Calculated properties

| compound | space group | theory | result |
|---|---|---|---|
| Ba<sub>2</sub>Au<sub>2</sub>Al<sub>6</sub>Ge<sub>3</sub> | I4mm, #107 | r2SCAN | ħω_p (intraband, unscreened) 3.04 eV; minimum unscreened plasma energy over polarizations 0.91 eV; lowest-energy plasmon 12.58 eV; α<sub>s</sub> (opaque sample) 49 %; VLT (10 nm film) 21 %; energy width ΔE of the hyperbolic window 0.00 eV |
| WSi | P2<sub>1</sub>3, #198 | r2SCAN | ħω_p (intraband, unscreened) 4.12 eV; lowest-energy plasmon 22.80 eV; α<sub>s</sub> (opaque sample) 47 %; VLT (10 nm film) 40 %; mean ε2 over 800–2500 nm (interband only, no Drude term) 38 |
| Ca5Ni2As | I4/mcm | r2SCAN | ħω_p (intraband, unscreened) 2.25 eV; minimum unscreened plasma energy over polarizations 1.21 eV; lowest-energy plasmon 10.96 eV; α<sub>s</sub> (opaque sample) 54 %; VLT (10 nm film) 40 %; energy width ΔE of the hyperbolic window 0.00 eV |
| SrPtZnGa | R3m, #160 | r2SCAN | ħω_p (intraband, unscreened) 5.15 eV; minimum unscreened plasma energy over polarizations 2.64 eV; lowest-energy plasmon 3.18 eV; extent of the optically clear region above the plasmon energy 0.00 eV; plasmonic figure of merit −ε′/ε″ at 633 nm 1.3; α<sub>s</sub> (opaque sample) 36 % |
| Pt<sub>12</sub>Sn<sub>3</sub>Bi | P4/mmm, #123 | r2SCAN | ħω_p (intraband, unscreened) 2.37 eV; minimum unscreened plasma energy over polarizations 1.96 eV; lowest-energy plasmon 22.05 eV; α<sub>s</sub> (opaque sample) 44 %; VLT (10 nm film) 12 %; energy width ΔE of the hyperbolic window 0.00 eV |
| MgMnCo<sub>2</sub>C | P4/mmm, #123 | r2SCAN | ħω_p (intraband, unscreened) 2.67 eV; lowest-energy plasmon 16.05 eV; α<sub>s</sub> (opaque sample) 50 %; VLT (10 nm film) 28 %; mean ε2 over 800–2500 nm (interband only, no Drude term) 23 |
| NiPdSe<sub>3</sub> | P2<sub>1</sub>/m, #11 | r2SCAN | ħω_p (intraband, unscreened) 1.88 eV; minimum unscreened plasma energy over polarizations 1.67 eV; lowest-energy plasmon 19.56 eV; α<sub>s</sub> (opaque sample) 49 %; VLT (10 nm film) 29 %; energy width ΔE of the hyperbolic window 0.00 eV |
| CrRh<sub>2</sub>O<sub>6</sub> | P4<sub>2</sub>/mnm, #136 | r2SCAN | ħω_p (intraband, unscreened) 2.18 eV; minimum unscreened plasma energy over polarizations 2.05 eV; lowest-energy plasmon 10.34 eV; α<sub>s</sub> (opaque sample) 66 %; VLT (10 nm film) 61 %; energy width ΔE of the hyperbolic window 0.00 eV |
| TaNbNi | Fddd, #70 | r2SCAN | ħω_p (intraband, unscreened) 2.83 eV; minimum unscreened plasma energy over polarizations 2.53 eV; lowest-energy plasmon 19.91 eV; plasmonic figure of merit −ε′/ε″ at 633 nm 0.11; α<sub>s</sub> (opaque sample) 36 %; VLT (10 nm film) 18 % |
| Ta<sub>5</sub>Si<sub>3</sub>N | P6<sub>3</sub>/mcm, #193 | r2SCAN | ħω_p (intraband, unscreened) 3.74 eV; minimum unscreened plasma energy over polarizations 3.27 eV; lowest-energy plasmon 21.13 eV; plasmonic figure of merit −ε′/ε″ at 633 nm 0.12; α<sub>s</sub> (opaque sample) 41 %; VLT (10 nm film) 23 % |
| NiPtGe2 | Pmn21 | r2SCAN | ħω_p (intraband, unscreened) 4.48 eV; minimum unscreened plasma energy over polarizations 4.18 eV; lowest-energy plasmon 18.59 eV; α<sub>s</sub> (opaque sample) 45 %; VLT (10 nm film) 21 %; energy width ΔE of the hyperbolic window 0.00 eV |
| MnNi<sub>3</sub>Ge<sub>2</sub> | P6<sub>3</sub>/mmc, #194 | r2SCAN | ħω_p (intraband, unscreened) 4.51 eV; minimum unscreened plasma energy over polarizations 2.83 eV; lowest-energy plasmon 19.01 eV; plasmonic figure of merit −ε′/ε″ at 633 nm 0.29; α<sub>s</sub> (opaque sample) 41 %; VLT (10 nm film) 29 % |
| LaPt<sub>2</sub>P<sub>2</sub> | P4/nmm, #129 | r2SCAN | ħω_p (intraband, unscreened) 3.85 eV; minimum unscreened plasma energy over polarizations 2.84 eV; lowest-energy plasmon 16.90 eV; α<sub>s</sub> (opaque sample) 50 %; VLT (10 nm film) 32 %; energy width ΔE of the hyperbolic window 0.00 eV |
| ScZrPtCu | F-43m, #216 | r2SCAN | ħω_p (intraband, unscreened) 3.54 eV; lowest-energy plasmon 12.83 eV; plasmonic figure of merit −ε′/ε″ at 633 nm 0.44; α<sub>s</sub> (opaque sample) 42 %; VLT (10 nm film) 50 %; mean ε2 over 800–2500 nm (interband only, no Drude term) 42 |
| Ta<sub>6</sub>Mo<sub>5</sub>Sb | Immm, #71 | r2SCAN | ħω_p (intraband, unscreened) 3.23 eV; minimum unscreened plasma energy over polarizations 3.15 eV; lowest-energy plasmon 22.38 eV; α<sub>s</sub> (opaque sample) 40 %; VLT (10 nm film) 15 %; energy width ΔE of the hyperbolic window 0.00 eV |
| Ti<sub>6</sub>VRh<sub>5</sub> | Cmmm, #65 | r2SCAN | ħω_p (intraband, unscreened) 3.73 eV; minimum unscreened plasma energy over polarizations 3.11 eV; lowest-energy plasmon 10.43 eV; plasmonic figure of merit −ε′/ε″ at 633 nm 0.30; α<sub>s</sub> (opaque sample) 39 %; VLT (10 nm film) 22 % |
| Hf<sub>2</sub>RuSi<sub>2</sub> | Immm, #71 | r2SCAN | ħω_p (intraband, unscreened) 3.64 eV; minimum unscreened plasma energy over polarizations 2.76 eV; lowest-energy plasmon 19.96 eV; plasmonic figure of merit −ε′/ε″ at 633 nm 0.10; α<sub>s</sub> (opaque sample) 44 %; VLT (10 nm film) 27 % |
| Pt<sub>9</sub>ZnSb<sub>2</sub> | P4/mmm, #123 | r2SCAN | ħω_p (intraband, unscreened) 2.33 eV; minimum unscreened plasma energy over polarizations 1.99 eV; lowest-energy plasmon 22.29 eV; α<sub>s</sub> (opaque sample) 42 %; VLT (10 nm film) 10 %; energy width ΔE of the hyperbolic window 0.00 eV |
| Sc<sub>5</sub>CS<sub>5</sub> | C2/m, #12 | r2SCAN | ħω_p (intraband, unscreened) 2.95 eV; minimum unscreened plasma energy over polarizations 2.67 eV; lowest-energy plasmon 1.15 eV; extent of the optically clear region above the plasmon energy 0.65 eV; α<sub>s</sub> (opaque sample) 70 %; VLT (10 nm film) 57 % |
| ScMgFe<sub>4</sub> | F-43m, #216 | r2SCAN | ħω_p (intraband, unscreened) 3.91 eV; lowest-energy plasmon 14.32 eV; plasmonic figure of merit −ε′/ε″ at 633 nm 0.37; α<sub>s</sub> (opaque sample) 37 %; VLT (10 nm film) 30 %; mean ε2 over 800–2500 nm (interband only, no Drude term) 49 |
| NbMnNiPt | Pmmm | r2SCAN | ħω_p (intraband, unscreened) 3.89 eV; minimum unscreened plasma energy over polarizations 3.41 eV; lowest-energy plasmon 14.53 eV; α<sub>s</sub> (opaque sample) 40 %; VLT (10 nm film) 12 %; energy width ΔE of the hyperbolic window 0.00 eV |
| Sc<sub>3</sub>ZrC<sub>2</sub>Se<sub>2</sub> | P3m1, #156 | r2SCAN | ħω_p (intraband, unscreened) 2.82 eV; minimum unscreened plasma energy over polarizations 0.64 eV; lowest-energy plasmon 0.97 eV; interband absorption onset energy 0.42 eV; extent of the optically clear region above the plasmon energy 0.30 eV; α<sub>s</sub> (opaque sample) 62 % |
| MgHf<sub>3</sub>Zr<sub>2</sub>N<sub>6</sub> | C2/m, #12 | r2SCAN | ħω_p (intraband, unscreened) 4.28 eV; minimum unscreened plasma energy over polarizations 3.37 eV; lowest-energy plasmon 2.82 eV; extent of the optically clear region above the plasmon energy 0.00 eV; plasmonic figure of merit −ε′/ε″ at 633 nm 1.6; α<sub>s</sub> (opaque sample) 32 % |
| La3Rh4Zn4 | Immm | r2SCAN | ħω_p (intraband, unscreened) 3.47 eV; minimum unscreened plasma energy over polarizations 2.56 eV; lowest-energy plasmon 12.61 eV; plasmonic figure of merit −ε′/ε″ at 633 nm 0.13; α<sub>s</sub> (opaque sample) 38 %; VLT (10 nm film) 18 % |